Simulation summary

When marcasite-type RuN₂(100) (4.1 Å film) is calculated with r²SCAN, the work function Φ is 4.8 eV.
When a neutral yttrium vacancy defect in SnRh₂Y (P6₃/mmc) (32-atom cell) is calculated with PBEsol, the density of states within about 0.4 eV of the Fermi energy is 0.747 states/eV per atom.
When AuAsO₃ (C2/m) is calculated with PBEsol, the calculated E_gap is 0.0 eV.
When the (100) surface of CsRb4Br5 (Immm) (9.8 Å film) is calculated with r²SCAN, the EA is 1.2 eV.
We ran HSE06 on NbTbBa₂O₆(100) (I4/m) (5.9 Å film) and found that its EA is 1.2 eV.
When LaFe2AlO6 (Imm2) is calculated with CHGNet 0.3.0 (machine-learned potential), the average volume per atom is 11 Å^3/atom.
We ran MACE-MPA-0 (machine-learned potential) on SnZnTi₂ (I4/mmm) (remark: without LO-TO splitting) and found that its highest phonon wavenumber at q = 0 (without LO–TO splitting) is 244 cm-1.
We ran WC on a neutral lanthanum vacancy defect in AlFeLa₂O₆ (I4/m) (40-atom cell) (remark: not the ground state) and found that its calculated occupied-unoccupied gap is 0.000 eV.